r2SCAN meta-GGA run on Ni5P4 (P6_3mc) finished: net moment = 0.00 μB per atom
r2SCAN meta-GGA run on Ti4ZnSi7 (I-4m2) finished: net moment = 0.00 μB per atom
r2SCAN meta-GGA run on HfOS (P2_13) finished: net moment = 0.00 μB per atom
r2SCAN+U run on TlFeO3 (Pnma) finished: net moment = 0.00 μB per atom
r2SCAN meta-GGA run on Sc3In (Pm-3m) finished: net moment = 0.47 μB per atom [observed: Sc3In (P63/mmc): saturation moment per atom = 0.05 μB]
r2SCAN meta-GGA run on SrMg2Bi2 (P-3m1) finished: net moment = 0.00 μB per atom
r2SCAN meta-GGA run on Ni2SbTe (P-6m2) finished: net moment = 0.00 μB per atom
r2SCAN meta-GGA run on Ti4AgC3 (P63/mmc) (remark: the magnetic order is undecided) finished: net moment = 0.03 μB per atom